| Crystal | Space group | Case | Method | Remark | Result |
|---|---|---|---|---|---|
| Ir3Si | - | slab cut parallel to the (101) plane, about 11 Å thick, with Pt for the outermost Ir | r²SCAN | doubtful: the average over energy may be far from the value at the Fermi level itself, and can even change the other way | density of states N(E) averaged over approximately EF ± 0.2 eV 0.756 states/eV per atom |
| MnNi5 | - | slab cut parallel to the (10-10) plane, about 7 Å thick ({11-20} on the underlying hexagonal axes), with Co for the outermost Ni | GGA-PBEsol | - | density of states N(E) averaged over approximately EF ± 0.2 eV 1.203 states/eV per atom; DOS spin polarization near EF -61.60 %; largest on-site spin moment 2.931 Bohr magnetons |
| SrCa2Au | P4mm, no. 99 | (110) facet, 5.3 Å film | HSE | - | density of states N(E) averaged over approximately EF ± 0.2 eV 0.801 states/eV per atom |
| Ag8Zn2Ga | - | (001) film, about 12 Å thick (on the ordered crystal's own axes), with Mg for the outermost Ag | GGA-PBEsol | - | density of states N(E) averaged over approximately EF ± 0.2 eV 0.302 states/eV per atom |
| MgTaPt2 | - | slab cut parallel to the (110) plane, about 12 Å thick, with Zn for the outermost Mg | HISS | - | density of states N(E) averaged over approximately EF ± 0.2 eV 0.463 states/eV per atom |
| ScInAl | - | (11-20) film, about 14 Å thick, with Cd for the outermost Al | optB88-vdW | - | density of states N(E) averaged over approximately EF ± 0.2 eV 0.613 states/eV per atom |
| CaMgZn2Al | I-4m2, no. 119 | (100) facet, 8.4 Å film | HSE | - | density of states N(E) averaged over approximately EF ± 0.2 eV 0.479 states/eV per atom |
| ZrAgAl | P63/mmc, no. 194 | (11-20) facet, 9.1 Å film | r²SCAN | - | density of states N(E) averaged over approximately EF ± 0.2 eV 0.967 states/eV per atom |
| Fe2Co3 | R-3m | (10-11) surface, 4.2 Å film | GGA-PBEsol | not the ground state | density of states N(E) averaged over approximately EF ± 0.2 eV 1.051 states/eV per atom; DOS spin polarization near EF -63.92 %; largest on-site spin moment 2.731 Bohr magnetons |
| CoPdGe2Si2 | R3m | (11-20) surface, 4.0 Å film | GGA-PBEsol | - | density of states N(E) averaged over approximately EF ± 0.2 eV 0.511 states/eV per atom |
| Sc2As | P4/nmm, no. 129 | (001) facet, 14.8 Å film | r2SCAN+SOC | - | density of states N(E) averaged over approximately EF ± 0.2 eV 0.901 states/eV per atom |
| NbRu3 | P63/mmc, no. 194 | (0001) facet, 6.5 Å film | r²SCAN | - | density of states N(E) averaged over approximately EF ± 0.2 eV 1.092 states/eV per atom |
| HfZrMoIr | F-43m, no. 216 | - | HSE | - | density of states N(E) averaged over approximately EF ± 0.2 eV 0.646 states/eV per atom; mean Fermi velocity ⟨vF⟩ 5.016 10⁵ m/s |
| Mo5Pt4 | I4/mmm, no. 139 | (110) facet, 5.9 Å film | optPBE-vdW | - | density of states N(E) averaged over approximately EF ± 0.2 eV 0.930 states/eV per atom |
| CaRuB | P4/nmm, no. 129 | (101) facet, 10.6 Å film | HSE | - | density of states N(E) averaged over approximately EF ± 0.2 eV 0.344 states/eV per atom |
| SrCa2Al | P4mm, no. 99 | - | r2SCAN+rVV10 | - | density of states N(E) averaged over approximately EF ± 0.2 eV 0.742 states/eV per atom; mean Fermi velocity ⟨vF⟩ 4.098 10⁵ m/s |
| Ni3Au2In2 | R-3m, no. 166 | (0001) facet, 6.7 Å film | DFT-LDA | doubtful | density of states N(E) averaged over approximately EF ± 0.2 eV 0.570 states/eV per atom |
| Zr3TiRh4 | P4/mmm, no. 123 | (110) facet, 4.4 Å film | GGA-PBEsol | doubtful | density of states N(E) averaged over approximately EF ± 0.2 eV 0.855 states/eV per atom |
| Sc3BiTe2 | Immm, no. 71 | - | DFT-LDA | - | density of states N(E) averaged over approximately EF ± 0.2 eV 0.674 states/eV per atom |
| MgY2Au | P4/mmm | (110) surface, 5.2 Å film | r²SCAN | - | density of states N(E) averaged over approximately EF ± 0.2 eV 1.135 states/eV per atom |
| AuAg4 | - | slab cut parallel to the (110) plane, about 9 Å thick ({210} on the underlying cubic axes), with Pd for the outermost Ag | HSE | doubtful | density of states N(E) averaged over approximately EF ± 0.2 eV 0.254 states/eV per atom |
| ScIrAl2 | Cmcm, no. 63 | (001) facet, 10.5 Å film | TM | - | density of states N(E) averaged over approximately EF ± 0.2 eV 0.523 states/eV per atom |
| In3Se2S2 | C2/m, no. 12 | - | PBEsol+D3(BJ) | - | density of states N(E) averaged over approximately EF ± 0.2 eV 0.195 states/eV per atom |
| Ni2AgCuIn2 | P3m1, no. 156 | - | HSE | - | density of states N(E) averaged over approximately EF ± 0.2 eV 0.322 states/eV per atom |
| MgRh3In2 | P-3m1, no. 164 | (10-10) facet, 7.7 Å film | HSE | - | density of states N(E) averaged over approximately EF ± 0.2 eV 0.267 states/eV per atom |
| Ag8Ga | I4/mmm, no. 139 | - | HSE12s | - | density of states N(E) averaged over approximately EF ± 0.2 eV 0.229 states/eV per atom |
| PtFeO2 | R-3m, no. 166 | (11-20) facet, 8.3 Å film | WC | - | density of states N(E) averaged over approximately EF ± 0.2 eV 1.015 states/eV per atom; DOS spin polarization near EF -7.73 %; largest on-site spin moment 3.463 Bohr magnetons |
| TiNbVIr | F-43m | - | DFT-LDA | - | density of states N(E) averaged over approximately EF ± 0.2 eV 0.669 states/eV per atom; mean Fermi velocity ⟨vF⟩ 4.142 10⁵ m/s |
| 1T-TiTe2 | P-3m1, no. 164 | nanosheet, 1 layer | r2SCAN+rVV10 | - | density of states N(E) averaged over approximately EF ± 0.2 eV 0.421 states/eV per atom |
| Ti4CP2N | P-3m1, no. 164 | - | vdW-DF3-opt2 | - | density of states N(E) averaged over approximately EF ± 0.2 eV 0.463 states/eV per atom |
| AuAg6Zn2 | C2/m | (001) surface, 9.5 Å film | vdW-DF2 | - | density of states N(E) averaged over approximately EF ± 0.2 eV 0.277 states/eV per atom |
| Rh5Ni | - | slab cut parallel to the (110) plane, about 8 Å thick ({100} on the underlying cubic axes), with Pt for the outermost Ni | HSE | - | density of states N(E) averaged over approximately EF ± 0.2 eV 1.448 states/eV per atom |